DFT results

## Cu13CrSi3S16 [P-43n]
r²SCAN results
remark: metallic, and in good metals electrons carry most of the heat
bulk-to-shear modulus ratio: 2.44
longitudinal sound velocity vL: 5.67 km/s
S-wave velocity VS: 2.92 km/s
Debye velocity: 3.27 km/s
Debye characteristic temperature: 378 K
minimum lattice contribution to the thermal conductivity: 0.96 W/(m K)

## hexagonal Hf3Ni2CuZn3 [P-62m, No. 189]
r²SCAN results
free-carrier plasma frequency: 3.76 eV
r.m.s. Fermi speed: 3.49 ×10⁵ m/s
product of electrical resistivity ρ and carrier mean free path λ: 14.4 ×10⁻¹⁶ Ω m²
minimum plasma energy ħω_p: 2.62 eV
highest plasma frequency ωp in any direction: 5.36 eV
ρλ along the most favorable axis: 7.54 ×10⁻¹⁶ Ω m²

## YAlTiO5 [Pbam]
r²SCAN results
elastic tensor component C44: 95.4 GPa
elastic tensor component C55: 92.4 GPa
elastic tensor component C66: 96.2 GPa

## Zr4GeTe4 [C2/m]
r2SCAN+rVV10 results
formation energy from the elements: -1.04 eV per atom

## tetragonal TaNb2 [I4/mmm, No. 139]
r²SCAN results
remark: metallic, and in good metals electrons carry most of the heat
bulk-to-shear modulus ratio: 4.55
longitudinal sound velocity vL: 4.61 km/s
S-wave velocity VS: 1.90 km/s
Debye velocity: 2.15 km/s
Debye characteristic temperature: 244 K
minimum lattice contribution to the thermal conductivity: 0.68 W/(m K)

## orthorhombic Ba2Ag3Au [Fmmm, No. 69]
r²SCAN results
minimum Ag–Ag interatomic distance: 2.78 angstrom
NN Ag–Au separation: 2.81 angstrom
NN Ba–Au separation: 3.52 angstrom

## FeAgSn4 [I4/mcm]
r²SCAN results
net spin moment: 0.00 μB/atom

## orthorhombic SnS [Cmcm, No. 63]
r2SCAN+rVV10 shifted to the HSE06 gap results
refractive index na at 589 nm: 2.85
refractive index nb at 589 nm: 2.92
c-axis refractive index at 589 nm: 3.68
experiment: SnS (orthorhombic): refractive index = 3.6 (single crystal, infrared, extrapolated to zero wavelength, excluding lattice and free-carrier parts, infrared reflection)

## Ir2B [P63/mmc]
r²SCAN results
volume per atom: 11.8 Å3/atom

## Ba2SrNpS6 [P21/c]
r2SCAN+rVV10 results
hole effective mass along the b axis: 3.2 mₑ
mh* (11° from a*): 10 mₑ
effective hole mass along a direction tilted 11° from the c axis: 23 mₑ

## tetragonal Ti5GeSb2 [I4/mcm, No. 140]
r²SCAN results
color coordinate L*: 72
CIE a*: 2
color parameter b*: -1
chroma (C*ab): 2

## monoclinic CsK2PuBr6 [P2_1/c, No. 14]
r2SCAN+U results
NN Pu–Br separation: 2.86 angstrom
NN K–Br separation: 3.30 angstrom
NN Cs–Br separation: 3.50 angstrom

## tetragonal HfS [I4_1md, No. 109]
r²SCAN results
bulk modulus B: 161 GPa

## triclinic C24H16FeN10Se2 [P-1, No. 2]
r2SCAN+rVV10 results
formation energy from the elements: 0.08 eV per atom

## CuGa [Pnma]
r²SCAN results
Ga quadrupolar coupling constant CQ (absolute value): 23.3 MHz
highest zero-field quadrupole resonance frequency of the Ga nuclei: 11.8 MHz

## rhombohedral NiAu3Bi8 [R-3, No. 148]
r2SCAN+rVV10 results
formation energy from the elements: 0.01 eV per atom